Computed values

wurtzite CoO(0001) with 5.7 bridging OH per nm² (a model of cobalt's native oxide) versus amorphous SiO2 with 4.1 OH per nm², initial uptake of MoOF4 with no inhibitor, p_precursor = 10 Pa
functional: transition-state theory on rev-vdW-DF2//r2SCAN+rVV10 (no better than guessing on published processes)
remark: this method missed its lab check on sticking probabilities; first steps on ideal surfaces, not a film's selectivity; one patch of a glass that a learned potential made; the limits are for a further step that takes 1 s or no time; the slab has a lower form; this approach missed its lab check on selectivity; this method nearly closes the oxide's gap; uptake on oxidised Co may be too high
lower end of the estimated range of log10 of the oxidised Co versus SiO2 uptake-rate ratio at 550 °C: -0.9
upper limit of log10 of the uptake rate on oxidised Co over that on SiO2 at 550 °C: 2.1